Computed values

[PBEsol] Br3 Cs2 I3 Pb2 [Pmmm], 0.5 GPa: CBM effective mass = 0.14 m_e
[PBE] F1 S3 Sc1 Sr2 [I4mm], 1.5 GPa (remark: doubtful): CBM effective mass = 0.38 m_e
[PBE+D3(BJ)] ordered WS1.75Se0.25 [P3m1], (0001) plane strained biaxially by -0.5%: CBM effective mass = 0.53 m_e
[PBEsol] Lu2C2O7 [C2/m]: CBM effective mass = 0.92 m_e